Simulation summary

| compound | space group | system | measured | functional | remark | result |
|---|---|---|---|---|---|---|
| ScAl3N4 | No. 156 | silicon incorporated on the aluminum sublattice (Si_Al) (site 1 of 3), on 1 of 12 sublattice sites | - | LDA | - | calculated max. energy gap near EF 3.120 eV; calculated electronic gap between occupied and empty levels 0.000 eV |
| MgMnZn2Cl8 | - | sheet | - | MACE-MPA-0 (machine-learned potential) | - | ω_max(Γ) of the simulation cell 293.9 1/cm; mixing enthalpy ΔH_mix with respect to MnZnCl4 and MgZnCl4 in the same 2D structure 2.699 meV atom⁻¹ |
| Cu2CdGeTe4 | No. 5 | phosphorus incorporated on the tellurium sublattice (P_Te) (site 1 of 2), 1-in-20 doping, with +0.75% equibiaxial strain parallel to (110) | - | PET-MAD-S 1.6 (machine-learned potential) | - | substitutional energy 0.7 eV |
| In2AlSb2As | No. 156 | - | - | PBEsol | - | unit-cell edge length a 4.416 angstrom; cell length c 10.78 angstrom; mass density 5.242 g/cm³; mean nearest-neighbour (NN) spacing 2.633 angstrom; shortest interatomic distance 2.459 angstrom |
| CeRu2Si2 | I4/mmm | (100) surface, 6.2 Å film | - | PBEsol | - | net spin moment 0.0 Bohr magnetons per atom |
| Na2SrCdSb2 | Pmc21 | neutral Cd-on-Sr antisite, 24-atom cell, from the pure elements | - | r2SCAN+rVV10 | doubtful: it includes the strain energy of another functional's geometry | ΔEf 2.8 eV |
| Li2PdH4 | No. 139 | (101)-oriented surface, thickness t = 7.4 Å | - | PBE | - | valence band maximum below the vacuum level 5.5 eV |
| Mg3ZnS4 | Pm-3m | Al substituting for Zn, 1 in 4 | - | PBEsol | - | unit-cell edge length a 5.146 angstrom; average bond length at the dopant site (6 nearest neighbors) 2.473 angstrom; lattice volume change on a per-atom basis 0.348 % |
| Ru2Ni3PtAl6 | No. 8 | - | - | SCAN | doubtful: it includes the strain energy of another functional's geometry | formation energy from the elements -0.9 eV atom⁻¹ |
| Al2GaAs3 | Imm2 | (010) surface, 6.1 Å film | - | HSE06@PBE | - | valence band maximum below the vacuum level 5.6 eV |
| SnGe2Se2Te | No. 156 | (11-20)-oriented surface, thickness t = 6.2 Å | - | PBE | - | surface energy γ 0.3 J/m² |
| body-centered tetragonal indium metal | - | (001)-oriented surface, thickness t = 6.8 Å | In (I4/mmm): mean surface energy = 0.63 J/m² (generally measured just below the melting point) | PBEsol | doubtful: the k-mesh, or the interpolation on it, may be too coarse | surface energy γ 0.5 J/m² |